Calculated properties

r²SCAN+rVV10 run on SiO₂(101) surface (α-cristobalite) bearing 4.9 OH/nm² as single silanols, reaction O-SiHMe(OEt)* + O3 → O-SiMe(OEt)(OOOH)* (oxidant's insertion; following O-H* + SiHMe(OEt)2 → O-SiHMe(OEt)* + EtOH; the grafted Si is bonded to one O of the surface), surface cell area 1.63 nm² (remark: not checked against measurements; one determinant describes ozone poorly) finished: activation energy from the adsorbed state = 0.28 eV, ETS relative to separated reactants = -0.05 eV, reverse activation energy = 3.83 eV, overall reaction barrier, maximum energy rise from any state to a subsequent state = 0.28 eV
CCSD(T)//ωB97X-D3(BJ) run on gas-phase dissociative electron attachment e⁻ + BMe2(StBu) → BMe(StBu)⁻ + CH3 (remark: not checked against measurements) finished: thermodynamic threshold (T = 0 K) = 3.59 eV
r²SCAN+rVV10 run on Mo on Si's site near the interface of amorphous SiO2 on monolayer MoS2, 3.1 Å into the amorphous SiO2 from interface 2, at a site bonded to 4 O, Fermi level at the VBM of monolayer MoS2, against bcc Mo and Si (remark: one site in one model; includes a wider rearrangement of the stack; the defect moves or rebonds away from this site; not converged with the cell's size; not checked against measurements) finished: formation energy (q = -1) = 6.45 eV
RPBE//rev-vdW-DF2 run on reaction Mo((CH3)3CN)(N(CH3)2)2* → Mo(N(CH3)2)2* + (CH3)3CN* on Mo/Si-terminated tetragonal MoSi2(110) finished: reaction barrier measured from the adsorbed reactant = 1.13 eV
HSE06 (relaxed in HSE06) run on O interstitial in amorphous In-Zn-O (In:Zn = 1:3), site hosting a peroxo group at defect charge 0, one O having Zn neighbors at 1.98 and 2.00 Å, its partner Zn at 1.99 Å and In at 2.14 Å (remark: a learned potential made the glass; not checked against measurements, and a related check on crystals missed; one site in one model; includes a lasting rearrangement of the glass) finished: U_eff = -1.02 eV
r²SCAN on r²SCAN+rVV10 geometries run on clean InAs(110), C atom (in C2H5Zn; bonded to 3 H and C) of the adsorbed product of the step ZnEt2 → ZnEt* + Et*, coverage = 0.64/nm2 (remark: the product may have lower forms) finished: ground-state q_Bader(C) = 0.07 e, atoms-in-molecules (AIM) charge on C with the core vacancy present and its charge counted = -1.07 e, gain in QTAIM electron population of the adsorbate due to the core hole (exaggerates the charge transfer) = 0.24
r²SCAN+rVV10 run on polar orthorhombic Hf₀.₅Zr₀.₅O₂ (space group 29) with cation-site Zn at 3.12% and compensating O vacancies on 1.56% of the O sublattice, film orientation (001), +2% biaxial strain, single quasi-random Zr₁₆Hf₁₅ZnO₆₃ supercell, lowest unconstrained path located for switching 32 formula units (remark: not checked against measurements; the path passes a structure below both polar states; its saddle is one of uniform reversal) finished: switching barrier Eb = 16.8 meV per formula unit
r2SCAN meta-GGA run on Mg segregated at the Σ7 (321)[1̄11] symmetric tilt grain boundary in fcc Rh, solute on the Rh site 2.4 Å away from the interface plane, boundary area of 0.81 nm² per solute atom (remark: this method missed its lab check) finished: energy change on moving the solute from a substitutional site in bulk Rh to the segregation site = -0.02 eV
r²SCAN ΔSCF on r²SCAN+rVV10 geometries run on bare 4H-SiC(11-20), surface C atom (bonded to 3 Si, and to In of the adsorbate; level with the adsorbate-free surface's top heavy atom) beside reacted InMe3 (split into CH3In (on C and Si), CH3 (on Si) and CH3 (on C)), coverage 0.93 per nm² (remark: its lab check passed, but had no case like this; other products may be lower) finished: EB(C 1s) (adsorbate-free surface E_vac = 0, calibrated to one experimental line) = 288.02 eV, carbon 1s core-electron binding energy shift (ΔCEBE) from the same level in the substrate = 0.21 eV, initial-state C 1s chemical shift referenced to the substrate signal = 0.42 eV, C 1s core-level shift from the substrate line (final-state part only) = -0.21 eV
r²SCAN+rVV10 run on bilayer van der Waals heterostructure of MgBr₂ on HfSe₂ in the antiparallel AbC AcB configuration, stacking written from the bottom layer up, anion sites capitalized, lattice mismatch fully accommodated by strain (remark: not checked against measurements) finished: Ev(Γ) vs. top-surface vacuum level = -5.868 eV, wavefunction weight on layer 1 from the bottom at the valence band edge Ev = 100 %, wavefunction weight on layer 2 from the bottom at the valence band edge Ev = 0.00 %, conduction band minimum at M relative to the top vacuum level = -4.841 eV, contribution of layer 1 from the bottom to the conduction band minimum = 100 %, contribution of layer 2 from the bottom to the conduction band minimum = 0.00 %
rev-vdW-DF2//r²SCAN+rVV10 run on clean Nb(110) surface after uptake of 3.3 H atoms/nm², reaction 1/2 H2(g) → H(surface), surface unit cell of 0.92 nm² (remark: r2SCAN+rVV10 missed its lab check) finished: avg. reaction energy, zero to current coverage = -0.95 eV, mean reaction energy between 1.1 nm⁻² and this coverage = -0.95 eV
r2SCAN meta-GGA run on Zr segregant at the N-terminated Ru(0001)/TiN(111) coincidence interface, one impurity atom per 1.01 nm², near-coincidence match of 16:13 surface cells, in-plane rotation 13.9°, misfit accommodated by straining TiN 0.3% and 0.3% (remark: this method missed its lab check; an idealized interface, with no sites tried inside the TiN) finished: Δ(2γ_int) per solute atom in the Rice-Wang model, solute on the Ru fracture surface (negative = embrittling) = 1.23 eV, change in work of separation per unit area (solute on the Ru fracture surface) = 0.19 J m⁻²
HSE06 hybrid DFT run on cubic Y2O3 in Ia-3, Fe on Y's site, charge 0, spin 5/2, on the Y site with 6 O at a mean 2.28 Å, about S6 symmetry, nucleus: Y with 6 O at 2.24 to 2.34 Å, 3.97 Å from the atom with the most spin, mean of 6 alike (remark: hardly checked against measurements for such a metal; the isotropic part lacks core polarization) finished: yttrium-89 principal hyperfine coupling closest to zero = -0.35 MHz, intermediate-magnitude principal value of the ⁸⁹Y hyperfine tensor = -0.41 MHz, ⁸⁹Y hyperfine A-tensor eigenvalue of largest magnitude = -0.71 MHz
r2SCAN meta-GGA run on amorphous Ga-Zn oxide (Ga:Zn = 5:1), O atom (bonded to 3 Ga; 2.97 Å from the defect) at interstitial H (charge -1; as H on metal; nearest metals Ga at 1.5 Å, Zn at 2.2 Å, Ga at 2.7 Å, Ga at 3.0 Å and Ga at 3.3 Å) (remark: such values missed their lab check; a learned potential made the glass; usually not the lowest form at this charge; includes a lasting rearrangement of the glass) finished: C_Q (e²qQ/h) of ¹⁷O = 4.06 MHz, asymmetry parameter η of the electric field gradient tensor = 0.35
LAK on r²SCAN geometries run on a-In-Zn-O (cation ratio In:Zn = 2:1), In atom (bonded to 5 O; 3.04 Å from the defect) at interstitial H (charge +1; as a hydroxyl; nearest metals In at 2.5 Å, In at 2.6 Å, Zn at 2.7 Å, In at 2.8 Å and Zn at 2.9 Å) (remark: such values missed their lab check, which had only other elements; a learned potential made the glass; the sign means little, as η is near 1) finished: ¹¹⁵In C_Q = -115 MHz
r²SCAN-D4//ωB97X-D3(BJ) run on reactant complex of the gas-phase protolysis Cu(dmap)2 + H2O2 → Cu(dmap)(OOH) + Hdmap, doublet; Hdmap: 1-dimethylamino-2-propanol, dmap: 1-dimethylamino-2-propoxide (remark: not checked against measurements) finished: relative enthalpy at 298 K (vs. separated reactants) = -65.8 kJ/mol